Crystal; Symmetry; System; Theory; Remark; Defect formation energy relative to the lowest-energy Ti site at the Ru-rich limit where a native defect becomes spontaneous [eV]; Defect formation energy relative to the lowest-energy Ti site at the Si-rich limit where a native defect becomes spontaneous [eV]; ΔE_f relative to the most stable Ti site (midpoint chemical potentials) [eV]
cubic RuSi; Pm-3m; Ti replacing Ru; RPBE; "not checked against measurements; it's magnetic in only some functionals"; 1.97; 0.00; 0.73